Computed values

[DFT (r2SCAN)] cubic V-Fe-Co-In compound VFeCoIn [F-43m, No. 216] (remark: not the ground state; doubtful): bulk modulus = 129 GPa
[SOGGA] trigonal Sr-Y-Pt-Ga compound SrYPt₂Ga₂ [P-3m1, No. 164]: V/N = 21 A^3/atom
[BEEF-vdW] tetragonal Mo-Ru-Ir-Al compound Mo₂RuIr₅Al₄ [I4/mmm, No. 139], +1.6% axial strain in the [100] direction: DOS within ~0.4 eV of EF = 0.327 states/eV per atom
[HISS] rhombohedral Al₅N₃P₂ [R3m, No. 160] (remark: doubtful): calculated minimum direct band gap = 0.610 eV
[CHGNet 0.3.0 (machine-learned potential)] cubic barium ruthenium zinc oxide Ba₂RuZnO₆ [Fm-3m, No. 225], +2% [111] uniaxial strain, lateral dimensions fixed (remark: not the ground state): min. optical phonon freq. at Γ (imag. as negative) = -75.13 cm^-1
[DFT (PBEsol)] tetragonal SrCu₂SiS₄ [I-42m, No. 121]: calculated bandgap energy = 1.3 eV [measured: SrCu2SiS4 (trigonal): band gap = 3.4 eV]
[DFT (r2SCAN)] CaAgGa2Si [Imm2]: V/N = 19 A^3/atom
[hybrid DFT (HSE06)] orthorhombic magnesium gallium silicide Mg₂GaSi [Amm2, No. 38], -1.5% axial strain in the [100] direction: V/N = 19 A^3/atom
[DFT (PBEsol)] rhombohedral cesium sodium yttrium chloride CsNa₂YCl₆ [R3, No. 146]: V/N = 29 A^3/atom
[DFT (LDA)] orthorhombic Ni-Zn-Cu-Al compound Ni₄ZnCuAl₂ [Cmmm, No. 65] (remark: doubtful: it includes the strain energy of another functional's geometry): formation energy per atom = -0.5 eV per atom
[hybrid DFT (HSE06)] monoclinic yttrium tin sulfide Y₂SnS₄ [C2/m, No. 12]: formation energy per atom = -1.7 eV per atom
[r2SCAN+SOC] trigonal In₄NAs₃ [P3m1, No. 156]: V/N = 25 A^3/atom